Computed values

Crystal & Space group & System & Theory & Remark & Result \\
\hline
gaseous SnCl3(OSiH3)⁺ & - & doublet, cation of: trichloro(siloxo)tin & ωB97X-D3(BJ) & the ion is at best metastable & ZPE 0.819 eV \\
GaInZnO4 & #160 & Si-for-Ga substitution, ordered structure, charge state +1, phonon-carrier scattering neglected, defect concentration 1×10²⁰ cm⁻³, directionally averaged & PBEsol (partly with r²SCAN force constants) + T-matrix and Boltzmann transport & the same calculation in r2SCAN missed its lab check on dopants that give free carriers; the defect's scattering is probably a little low; the real, disordered material conducts heat much less well & phonon heat conductivity at a temperature of 200 K 37.5 W m-1 K-1; phonon heat conductivity at a temperature of 400 K 15.5 W m-1 K-1; phonon heat conductivity at a temperature of 600 K 9.74 W m-1 K-1 \\
appearance of F⁺ from gaseous SF2Cl under electron impact (co-products: SFCl + 2 e⁻) & - & - & ωB97M-V//ωB97X-D3(BJ) & not checked against measurements & E_th (thermochemical, 0 K) 19.53 eV \\
gas-phase electron–IrO2I collision process yielding the IrO2⁺ fragment ion, a neutral I atom and 2 free electrons & - & - & CCSD(T)//ωB97X-D3(BJ) & not checked against measurements; some of this molecule's thresholds have a large triples correction; includes a large, rough spin-orbit shift & E_th (thermochemical, 0 K) 12.90 eV \\
adsorbed hydrogen atom on a ruthenium (0001) surface already bearing 1.9 acetylacetonate groups per square nanometer & - & 1.59 nm² cell, acac: acetylacetonate & optB88-vdW//rev-vdW-DF2 & the same calculation in rev-vdW-DF2 missed its lab check on clean surfaces; the clean surface's cell may differ in width & coverage-induced change in adsorption energy from the clean surface (positive if weaker) 0.03 eV \\
reaction Co(tmeda)* → Co(CH3N(CH2)CH2CH2N(CH3)CH3)* + H* on Si-terminated CoSi2(111) & - & tmeda: tetramethylethylenediamine & optB88-vdW//rev-vdW-DF2 & the same calculation in rev-vdW-DF2 missed its lab check & E_a from the adsorbed reactant 1.27 eV \\
slab model of the antipolar orthorhombic Pbca HfO2 (211) surface (free-standing, 5 cation layers) & - & indexing cell 10.0 × 5.2 × 5.0 Å, biaxial strain: +1.5%, adsorbates: none & r²SCAN+rVV10 & the same calculation in HSE06 missed its lab check; the k-mesh can miss a band edge & mean bulk-based ionization potential (IP) of the top and bottom surfaces 7.45 eV \\
AlN & #186 & ordered alloy formed by replacing 1 out of every 8 Al atoms with Sn, hexagonal wurtzite, P3m1-symmetric Al7SnN8 cell with no net charge, shear deformation in the (10-10)[-12-10] system, otherwise stress-free & HSE06 on r²SCAN geometries & on a coarse k-mesh that may miss the band edges & energy gap E_g at the strain where the r2SCAN stress is largest (top of the filled states to bottom of the empty states, vanishing if the solute adds free electrons or holes) 0.00 eV \\
5-atom Cu cluster on the bare GaN(10-10) surface & - & lowest-energy geometry found, no chemical reaction with the support & rev-vdW-DF2 & the same calculation in r2SCAN+rVV10 missed its lab check & energy per atom to break the cluster up completely into isolated adatoms on the surface 0.64 eV; adatom detachment energy (one atom, final state an isolated adatom) 0.96 eV; E_f/atom, referenced to the bulk metal 0.76 eV; average binding energy per atom of the supported cluster, free-atom reference (positive = bound) 2.84 eV; energy to split into supported clusters of 3 and 2 atoms 0.84 eV \\
bare (111) face of copper & - & reaction [C2H5O]* + MoCl5 → Cl* + [C2H5O]MoCl4* at a full inhibitor layer of ethanol (bound by EtOH → C2H5O* + ½ H2; 4.7 per nm²), 1.48 nm² of surface per supercell & optB88-vdW//r²SCAN+rVV10 & not checked against measurements & reaction energy to the adsorbed products, relative to the separated reactants -2.79 eV; reaction energy including product desorption, relative to the separated reactants -1.16 eV \\
Si & #227 & ordered alloy formed by replacing 1 out of every 16 Si atoms with Ga, F-43m Si15Ga cell, zero net charge, (111)[11-2] shear deformation with all other strains free to relax & GGA-PBEsol & - & shear stress (true) at 1.4% applied shear strain 0.50 GPa; shear stress (true) at 3.5% applied shear strain 1.24 GPa; shear stress (true) at 7% applied shear strain 2.52 GPa; shear stress (true) at 10.5% applied shear strain 3.74 GPa; shear stress (true) at 14% applied shear strain 4.73 GPa; shear stress (true) at 17.5% applied shear strain 5.44 GPa \\
an O vacancy with added N near the interface of amorphous Al2O3 on amorphous InGaZnO4 & - & 1.4 Å into the amorphous Al2O3 from interface 2 & TASK & one site in one model; shallow levels aren't counted; includes a wider rearrangement of the stack; a charge that is stable in HSE06 wasn't tried in r2SCAN & stable charge state at the a-InGaZnO4 VBM 3 e; thermodynamically stable charge state for E_F at the a-InGaZnO4 CBM -1 e \\
4H-SiC(0001) with all other sites capped by H & - & reaction SiH3Cl(g) → SiH3* + Cl* (dissociative adsorption) at two neighbouring top atoms (bare Si and bare Si), slab model with a 0.98 nm² lateral cell & r²SCAN+rVV10 & - & Si-Si bond length of the newly formed bond in the product 2.40 Å; formed Cl-Si bond length in the final state (FS) 2.08 Å \\
V_O in a-In-Ga-Zn-O (In:Ga:Zn = 3:1:2) & - & number of atoms: 168, sample index: 6, Fermi level: CBM, reference: ½O2 & DD-PBE0 & a learned potential made the glass; not checked against measurements; corrected for the glass's own relaxation & E_f at the most stable site (q = 0) 2.41 eV \\
GeO2 on (111) germanium & - & mean line of the regular Ge atoms inside the Ge in a stack & PBEsol on HSE06 geometries & one small model of the interface & SD of the initial-state Ge 2p CLS over atomic sites 0.04 eV \\
MgCl2(10-14) facet & - & reaction MgH* + Cl* → Mg vacancy + MgHCl(g) at a top Mg atom (originally bonded to 5 Cl), periodic surface cell, 1.56 nm² in area & rev-vdW-DF2//r²SCAN+rVV10 & not checked against measurements & etch product desorption energy 2.69 eV \\
CH3N(CH)CH2CH(CH3)O on the (111) surface of nickel & - & - & r²SCAN+rVV10//rev-vdW-DF2 & the same calculation in rev-vdW-DF2 missed its lab check & formation energy referenced to gas-phase CH4, NH3, H2O and H2 4.41 eV \\
amorphous oxide with a metal composition of In:Ga:Zn = 5:1:6 & - & In atom (with a share of the trapped electrons; neighbours O at 2.10, 2.16 and 2.23 Å; nearest metal Zn at 2.56 Å; 3.57 Å from the defect) at interstitial H (charge -1; as a hydroxyl; nearest metals In at 2.2 Å, Zn at 2.4 Å, Zn at 2.5 Å, In at 2.5 Å and In at 2.9 Å) & r2SCAN meta-GGA & a learned potential made the glass; metals trap two of the electrons, and in HSE06 such forms are almost never as stable as charge +1; includes a lasting rearrangement of the glass & s-electron gain inside the atomic sphere vs. the same atom with no defect 0.17 \\
gas-phase reaction AlH2(MeCp) → AlH + cyclo[C(CH3)CHCH2CHCH] & - & - & CCSD(T)//PBE0-D3(BJ) & the same calculation in ωB97M-V missed its lab check on main-group barriers; a bond opens before this saddle, over an unknown barrier & enthalpy of activation at 298 K for a single step 209.5 kJ/mol \\
O/Rh(100) with 10.5 O atoms nm⁻² adsorbed on the originally clean surface & - & reaction O(g) → O(surface), periodic surface cell, 1.15 nm² in area & RPBE//r²SCAN+rVV10 & r2SCAN+rVV10 missed its lab check; a rebuilt layer, which a real surface needn't reach & mean reaction energy between zero coverage and this coverage -4.23 eV \\
hexagonal La2O3 & #164 & O vacancy, charge -1, spin 1/2, on the O site with 6 La at a mean 2.73 Å, about C3v symmetry, nucleus: La with 7 O at 2.31 to 2.76 Å, 3.86 Å from the atom with the most spin, mean of 3 alike & r²SCAN on HSE06 geometries & hardly checked against measurements for such a metal; this charge is never the stable one; the defect's images may have set the spin's place; the orbital term is left out, and may be large; the isotropic part lacks core polarization & ¹³⁹La isotropic hyperfine coupling constant 13.6 MHz; axial component T of the ¹³⁹La A-tensor (A∥ = a_iso + 2T) -0.35 MHz \\
gaseous SiCl2(NiPr2) & - & name: dichloro(diisopropylamido)silicon & PBE0-D3(BJ)//ωB97X-D3(BJ) & not checked against measurements & vertical ionization energy 7.51 eV; adiabatic ionization energy 6.44 eV; EA_vert 1.00 eV; adiabatic electron affinity 2.18 eV; vertical photodetachment energy of the anion 3.02 eV \\
Ga2O3 in the amorphous state & - & O atom (bonded to 3 Ga at 1.83 to 1.89 Å), sample 2, generated by quenching, no defect introduced & r2SCAN meta-GGA & such values missed their lab check; a learned potential made the glass & ¹⁷O C_Q 5.90 MHz; asymmetry parameter η of the electric field gradient tensor 0.10 \\
a-SiCN:H with 39 at.% H (modeled as Si36N22C28H54) & - & reaction Si-CH3 + NH3 → Si-NH2 + CH4 of one molecule with one Si-CH3 bond, attack on Si bonded to 2 N and 2 C, cleaving one 1.86 Å bond to C that carries 3 H and 1 Si, at 110°, 111° and 112° to that bond, site chosen for low TS energy & r²SCAN+rVV10 & the glass is a bond-switching model & calculated Γ-point band gap of the cell before the molecule is introduced 3.81 eV; calculated HOMO–LUMO gap of the reactant-complex cell at Γ 3.78 eV; calculated supercell bandgap at the Γ point in the transition state 3.79 eV; calculated supercell band gap at Γ in the product state 3.81 eV \\